Calculated properties

We ran HSE06 on a Ta-for-Hf substitution in rhombohedral Hf2GaN (hafnium gallium nitride) in R-3m (1 in 14) (remark: doubtful: it includes the strain energy of another functional's geometry) and found that its ΔE_sub is 1.08 eV.

When a Na-for-K substitution in monoclinic ordered Rb1.5K0.5AgSb in Pm (1 in 4) is calculated with HSE06, the ΔE_sub is 0.30 eV.

When a La-for-Sr substitution in tetragonal Sr2NiTaO6 (strontium nickel tantalum oxide) in I4/m (1 in 8) is calculated with r2SCAN, the ΔE_sub is -2.82 eV.

We ran SevenNet-0 (machine-learned potential) on I substituting for Te (site 6 of 7) in Mo3VSeTe7 in P3m1 (1 in 21) (remark: doubtful: it includes the strain energy of another functional's geometry) and found that its ΔE_sub is 0.05 eV.